r2SCAN gives Ba3Ti2VN6 (space group P4/nmm, No. 129) a volume of 15.8 Å³/atom.
HSE06 predicts that Ba2Fe6O11 (space group C2, No. 5) has a ΔEf of -2.00 eV/atom.
r2SCAN+rVV10 gives NbNi3P3 (space group Cmcm, No. 63) a density ρ of 6.91 g/cm^3, a decomposition energy (negative if stable) of 163 meV/atom, an E_coh of 5.14 eV/atom and a density of states at the Fermi level of 0.41 per eV per atom.
r2SCAN predicts that VRu2B (space group P21/c, No. 14) (without spin polarization) has a volume of 11.4 Å³/atom.
r2SCAN gives InTaO (space group Cm, No. 8) a ΔEf of -1.42 eV/atom.
r2SCAN predicts that MgSc2NbO5N (space group P1) has a magnetic moment per atom of 0.00 Bohr magnetons per atom.
r2SCAN predicts that Hf2Ti2Pd (space group I4/mmm) has a G-modulus of 46 GPa and a Young's modulus E of 123 GPa.
r2SCAN gives a (1 1 0)-oriented surface of perovskite CaCoH3 a surface energy of 1.20 J m⁻².
r2SCAN+rVV10 predicts that GeS3 (space group P1, No. 1) has a ΔEf of -0.27 eV/atom.
r2SCAN gives NbOF (space group P-1) a volume of 13.3 Å³/atom.
r2SCAN predicts that La2FeSi4 (space group Amm2, No. 38) has a G-modulus of 45 GPa and a Young's modulus E of 114 GPa.
r2SCAN predicts that La4O5 (space group P-3m1, No. 164) (remark: the magnetic order is undecided) has a magnetic moment per atom of 0.00 Bohr magnetons per atom.